1. H-containing amorphous SiOCN (11 at.% H, simulated as Si40O40N18C10H14), reaction Si-O + H2O → Si-OH + H-O of one molecule with one Si-O bond, one representative 1.63 Å bond in a 126° Si–O–Si linkage, with 2 O, 1 N and 1 C ligands on the attacked Si and 2 Si on the leaving O: r2SCAN+rVV10 (remark: this method missed its lab check on reaction energies; the glass is a bond-switching model; the attacked bond doesn't fully break) Gibbs free energy of reaction at 25 °C with each gas at 1 bar 1.44 eV, Gibbs free energy of reaction at 400 °C with each gas at 1 bar 2.07 eV, Gibbs free energy of reaction at 900 °C with each gas at 1 bar 2.86 eV
2. H-containing amorphous SiBCN (8 at.% H, simulated as Si28B24N54C8H10), reaction Si-N + H2O → Si-OH + H-N of one molecule with one Si-N bond, at one 1.81 Å bond picked for a low product, with the attacked Si bonded to 4 N, and the leaving N to 2 B and 1 Si at angles of 98° and 110° to the bond: r2SCAN+rVV10 (remark: this method missed its lab check on reaction energies; the glass is a bond-switching model; this glass's gap and easiest reactions may be those of defects; the molecule splits at another bond first) Gibbs free energy of reaction at 25 °C with each gas at 1 bar -2.67 eV, Gibbs free energy of reaction at 400 °C with each gas at 1 bar -2.05 eV, Gibbs free energy of reaction at 900 °C with each gas at 1 bar -1.27 eV
3. amorphous Si36F8O68 representing fluorosilicate glass (SiOF) with 7 at.% F, reaction Si-O + NH3 → Si-NH2 + H-O of one molecule with one Si-O bond, at one 1.63 Å bond selected for low transition-state and product energies, attacked Si coordinated by 4 O, leaving O by 2 Si, Si–O–Si angle 123°: r2SCAN+rVV10 (remark: this method missed its lab check on reaction energies; the glass is a bond-switching model) Gibbs free energy of reaction at 25 °C with each gas at 1 bar 0.47 eV, Gibbs free energy of reaction at 400 °C with each gas at 1 bar 1.09 eV, Gibbs free energy of reaction at 900 °C with each gas at 1 bar 1.87 eV
4. organosilicate glass (SiCOH) with CH2 as a quarter of its bridges (modelled as Si32C16O48H32), reaction Si-C + H2O → Si-OH + H-C of one molecule with one Si-C bond, at one 1.87 Å bond picked as typical, with the attacked Si bonded to 2 O and 2 C, and the leaving C to 2 H and 2 Si at angles of 108°, 108° and 120° to the bond: r2SCAN+rVV10 (remark: this method missed its lab check on reaction energies; the glass is a bond-switching model) Gibbs free energy of reaction at 25 °C with each gas at 1 bar 0.25 eV, Gibbs free energy of reaction at 400 °C with each gas at 1 bar 0.85 eV, Gibbs free energy of reaction at 900 °C with each gas at 1 bar 1.60 eV
5. InGaZnO4 in the amorphous state, reaction Ga-O + H2 → Ga-H + H-O of one molecule with one Ga-O bond, one representative bond, r = 2.01 Å, attacked atom Ga (neighbors O ×5), leaving atom O (neighbors Ga ×2, Zn ×2, angles to the bond 89°/106°/126°): r2SCAN+rVV10 (remark: this method missed its lab check on reaction energies; a learned potential made the glass; other bonds change too; the search is unsure in glasses with a metal; reducing the cations instead may be far more favourable) Gibbs free energy of reaction at 25 °C with each gas at 1 bar 1.70 eV, Gibbs free energy of reaction at 400 °C with each gas at 1 bar 2.20 eV, Gibbs free energy of reaction at 900 °C with each gas at 1 bar 2.89 eV
6. hydrogenated amorphous silicon carbide (a-SiC:H, 42 at.% H, Si40C44H60 cell), reaction Si-H + H2 → Si-H + H2 of one molecule with one Si-H bond, one typical 1.48 Å bond, first coordination shell of the target Si: 1 × H at 1.48 Å and 3 × C at 1.85, 1.87, 1.89 Å, leaving H 1-fold coordinated by Si: r2SCAN+rVV10 (remark: this method missed its lab check on reaction energies; the glass is a bond-switching model; an exchange, so it measures only a rearrangement of the glass) ΔG_r (byproduct removed to the gas phase, T = 25 °C, p_i = 1 bar for every gas) 0.00 eV, ΔG_r (byproduct removed to the gas phase, T = 400 °C, p_i = 1 bar for every gas) 0.00 eV, ΔG_r (byproduct removed to the gas phase, T = 900 °C, p_i = 1 bar for every gas) 0.00 eV
7. hydrogenated amorphous silicon carbonitride (SiCN:H) with 39% H (modelled as Si36N22C28H54), reaction Si-H + H2S → Si-SH + H2 of one molecule with one Si-H bond, at one 1.5 Å bond picked for a low transition state, with the attacked Si bonded to 2 H, 1 N and 1 C, and the leaving H to 1 Si: r2SCAN+rVV10 (remark: this method missed its lab check on reaction energies; the glass is a bond-switching model) ΔG_r (byproduct removed to the gas phase, T = 25 °C, p_i = 1 bar for every gas) -0.53 eV, ΔG_r (byproduct removed to the gas phase, T = 400 °C, p_i = 1 bar for every gas) -0.41 eV, ΔG_r (byproduct removed to the gas phase, T = 900 °C, p_i = 1 bar for every gas) -0.30 eV
8. amorphous hydrogenated silicon carbonitride (a-SiCN:H) containing 21 at.% hydrogen (Si46N32C26H28 model), reaction Si-H + H2O → Si-OH + H2 of one molecule with one Si-H bond, H bound to 1 Si is displaced from Si with 1 H and 3 N ligands, at a single representative 1.46 Å bond: r2SCAN+rVV10 (remark: this method missed its lab check on reaction energies; the glass is a bond-switching model; this glass's gap and easiest reactions may be those of defects) ΔG_r (byproduct removed to the gas phase, T = 25 °C, p_i = 1 bar for every gas) -0.83 eV, ΔG_r (byproduct removed to the gas phase, T = 400 °C, p_i = 1 bar for every gas) -0.69 eV, ΔG_r (byproduct removed to the gas phase, T = 900 °C, p_i = 1 bar for every gas) -0.54 eV
9. porous organosilica glass (SiCOH) with Me/Si = 2/3 (simulation cell: Si27C18O45H54), reaction Si-CH3 + H2 → Si-H + CH4 of one molecule with one Si-CH3 bond, 1.84 Å bond selected for a low-energy activated complex, first shell of 3 O and 1 C for the attacked Si, 3 H and 1 Si for the leaving C, Si–C–neighbor angles 109°, 111°, 112°: r2SCAN+rVV10 (remark: this method missed its lab check on reaction energies; the glass is a bond-switching model) ΔG_r (byproduct removed to the gas phase, T = 25 °C, p_i = 1 bar for every gas) 0.05 eV, ΔG_r (byproduct removed to the gas phase, T = 400 °C, p_i = 1 bar for every gas) -0.01 eV, ΔG_r (byproduct removed to the gas phase, T = 900 °C, p_i = 1 bar for every gas) -0.01 eV
10. phosphosilicate glass with one P to eight Si (modelled as Si32P4O74), reaction P-O + H2O → P-OH + H-O of one molecule with one P-O bond, at one 1.59 Å bond picked as typical, with the attacked P bonded to 4 O, and the leaving O to 2 P at an angle of 133° to the bond: r2SCAN+rVV10 (remark: this method missed its lab check on reaction energies; the glass is a bond-switching model) Gibbs free energy of reaction at 25 °C with each gas at 1 bar 0.36 eV, Gibbs free energy of reaction at 400 °C with each gas at 1 bar 0.98 eV, Gibbs free energy of reaction at 900 °C with each gas at 1 bar 1.77 eV
11. amorphous silicon nitride with excess silicon and 13 at.% incorporated H (SiN:H, simulated as Si52N56H16), reaction Si-N + H2 → Si-H + H-N of one molecule with one Si-N bond, for one representative 1.71 Å Si–N bond, attacked Si coordinated by 4 N, leaving N by 3 Si, at 105° and 117° to the breaking bond: r2SCAN+rVV10 (remark: this method missed its lab check on reaction energies; the glass is a bond-switching model; the attacked bond doesn't fully break) Gibbs free energy of reaction at 25 °C with each gas at 1 bar 1.71 eV, Gibbs free energy of reaction at 400 °C with each gas at 1 bar 2.22 eV, Gibbs free energy of reaction at 900 °C with each gas at 1 bar 2.91 eV